CdHg4STe4 (100) (Imm2), film 9.0 angstroms in thickness; DFT (r2SCAN); specific surface energy: 0.17 J/m^2
PtSe2Te2Zr (P-3m1), Te_i^0 center, supercell size: 24 atoms; DFT (r2SCAN); density of states N(E) averaged over approximately EF ± 0.4 eV: 0.360 states/eV per atom